Simulation summary

SiH₃ adsorbed on Cl-precovered Rh(111) with 7.0 Cl atoms per nm², 1.01 nm² cell by r2SCAN+rVV10//rev-vdW-DF2 (remark: the same calculation in rev-vdW-DF2 missed its lab check on clean surfaces; an adsorbed state may be short-lived; the slab's lower magnetic state isn't used) -> ΔE_form (ref. SiH₄(g) and H₂(g)) -1.24 eV
O vacancy near the interface of HfO₂/SiO₂ on the (001) surface of Si, 0.1 Å into the amorphous SiO2 from interface 2, the first interface of SiO2 with HfO2, at a site bonded to 2 Hf + 1 Si, Fermi level at the VBM of Si, against O2 molecules by HISS (remark: one site in one model; not checked against measurements) -> defect formation energy in charge state 0 5.96 eV
an O vacancy near the interface of SiO2 on the polar faces of GaN, 1.2 Å into the amorphous SiO2 from interface 1, the Ga face, (0001), of GaN against SiO2, at a site bonded to 1 Ga + 1 Si, Fermi level at the VBM of GaN, against O2 molecules by HSE (remark: one site in one model; not checked against measurements) -> defect formation energy in charge state +2 0.39 eV, defect formation energy in charge state +1 3.00 eV, defect formation energy in charge state 0 5.04 eV
O_i in a-Ga-Zn-O (Ga:Zn = 5:1), at a site where it rests at charge 0 as a peroxide ion, with O bonded to Ga at 1.82 Å, and O bonded to Zn at 1.92 Å, Ga at 1.92 Å, Fermi level at the conduction band minimum, against ½O2 by HSE (remark: a learned potential made the glass; not checked against measurements, and a related check on crystals missed; a single hole may be bound too weakly; one site in one model) -> formation energy in charge state -1 -0.19 eV
C adatom on the Ru(0001) surface with an initial F areal density of 11.8 nm⁻², 1.02 nm² cell by RPBE//rev-vdW-DF2 (remark: the same calculation in rev-vdW-DF2 missed its lab check on clean surfaces) -> ΔE_form (ref. CH₄(g) and H₂(g)) 3.12 eV, change in adsorption energy relative to the clean surface (positive = weaker binding) 1.67 eV
atomic H on acac-precovered Ir(111) (3.1 acac/nm²), 1.61 nm² cell, acac: acetylacetonate by optB88-vdW//rev-vdW-DF2 (remark: the same calculation in rev-vdW-DF2 missed its lab check on clean surfaces; the layer rearranges into a lower form than its reference; the search may have missed a lower arrangement of the layer) -> ΔE_f (vs. H₂(g)) -0.31 eV
molecular O₂ trapped interstitially in an amorphous In/Ga/Zn oxide, In:Ga:Zn = 1:2:1, at a site beside a void where it rests at charge 0 as a triplet O2 molecule, with O bonded to no metal, and O bonded to no metal, Fermi level at the conduction band minimum, against O2 gas by r²SCAN (remark: a learned potential made the glass; not checked against measurements, and a related check on crystals missed; without dispersion; one site in one model) -> formation energy in charge state 0 0.20 eV, formation energy in charge state -1 -0.14 eV, formation energy in charge state -2 -0.22 eV
Mo((CH3)3CN)(N(CH3)2) adsorbed on Mo(321) by rev-vdW-DF2 (remark: this method missed its lab check; a ligand is bound by another atom than usual) -> energy of formation from Mo(s), CH₄(g), NH₃(g) and H₂(g) 1.64 eV